Calculated properties

amorphous Si3N4 with 4.3 NH2 and 4.3 NH per nm², MoCl5 adsorbed on a full inhibitor layer of acetic acid (bound by AcOH + NH2* → C2H3O2* + NH3; 4.3 per nm²), less one molecule per cell,, 1.16 nm² cell, gas at 10 Pa; transition-state theory on r2SCAN+rVV10 (remark: not checked against measurements; one patch of a glass that a learned potential made; the slab has a lower form; with estimated vibrations); log10 of the equilibrium fractional coverage by the intact molecule at 400 °C, ignoring reactions -5.5
amorphous TiO2 surface bearing 4.1 OH groups per nm², MoOF4 adsorbed, A = 1.46 nm², P = 10 Pa; transition-state theory on ωB97M-V//r2SCAN+rVV10 (remark: not checked against measurements; one patch of a glass that a learned potential made); log10 of the equilibrium fractional coverage by the intact molecule at 250 °C, ignoring reactions -1.2
amorphous SiO2 surface bearing 4.1 OH groups per nm², tetrakis(dimethylamido)zirconium adsorbed on a full inhibitor layer of acetic acid (bound by AcOH + OH* → C2H3O2* + H2O; 3.4 per nm²), less one molecule per cell,, A = 1.45 nm², P = 10 Pa; transition-state theory on ωB97M-V//r2SCAN+rVV10 (remark: not checked against measurements; one patch of a glass that a learned potential made; the slab has a lower form; with estimated vibrations); log10 of the equilibrium fractional coverage by the intact molecule at 250 °C, ignoring reactions -8.8
clean (110) surface of tungsten, (cyclopentadienyl)tris(dimethylamido)hafnium adsorbed on a full inhibitor layer of acetylacetone (enol) (bound by Hacac → C5H7O2* + ½ H2; 2.7 per nm²), A = 1.48 nm², P = 10 Pa; transition-state theory on r2SCAN+rVV10 (remark: not checked against measurements; with estimated vibrations); log10 of the equilibrium fractional coverage by the intact molecule at 250 °C, ignoring reactions -8.3